Computed values

cubic rubidium sulfide was studied in HSE03, where its calculated direct band gap equals 3.241 eV.

GeSi3 [Fmm2] was studied in PBE (remark: doubtful: the gap is so narrow that the bands may be crossed or inverted), where its calculated direct band gap equals 0.397 eV.